Simulation summary

Crystal; Space group; Functional; Remark; Ratio of bulk to shear moduli (K/G); vl [km/s]; Sound velocity vT (shear mode) [km/s]; vm [km/s]; ΘD [K]; Minimal lattice thermal conductivity (k_min) [W m⁻¹ K⁻¹]
Zn5Rh6Ge; Cmmm; r2SCAN; metallic, and in good metals electrons carry most of the heat; 2.26; 5.50; 2.90; 3.24; 407; 1.1
NiGeIrO6; P-31c; r2SCAN+U; -; 1.90; 6.04; 3.36; 3.74; 512; 1.5
Zn3NiSc; Pm-3m; r2SCAN; metallic, and in good metals electrons carry most of the heat; 1.95; 5.23; 2.88; 3.21; 389; 1.0
AlPd4Mg5; P4/mmm; r2SCAN; metallic, and in good metals electrons carry most of the heat; 2.83; 4.76; 2.33; 2.62; 308; 0.82
Co25Ba6S27; P-1; r2SCAN; -; 1.58; 4.29; 2.51; 2.79; 315; 0.75
ZnBa2Ge2O7; P-42_1m; r2SCAN; -; 2.32; 5.09; 2.66; 2.98; 350; 0.90
Zr3Rb2OF12; R-3m; r2SCAN; -; 1.77; 5.01; 2.84; 3.16; 387; 1.0
Zr2Pt2GaBi; I-42d; r2SCAN; -; 2.31; 4.41; 2.31; 2.59; 278; 0.65
Sc5Sb2; Cmcm; r2SCAN; metallic, and in good metals electrons carry most of the heat; 1.66; 5.27; 3.04; 3.38; 351; 0.77
MnCo5O12; C2/m; r2SCAN+U+rVV10; -; 1.73; 5.30; 3.03; 3.36; 465; 1.4
PdY6Si2; P-62m; r2SCAN; metallic, and in good metals electrons carry most of the heat; 2.14; 4.67; 2.50; 2.80; 283; 0.62
Y4Na5Si4O16F; I-4; r2SCAN; -; 2.13; 6.91; 3.72; 4.15; 539; 1.5